Simulation summary

r2SCAN run on Zn3Ir (space group #139) finished: formation energy from the elements = -0.26 eV atom⁻¹
r2SCAN run on Fe2Ca11N10 (space group #8) finished: formation energy from the elements = -0.89 eV atom⁻¹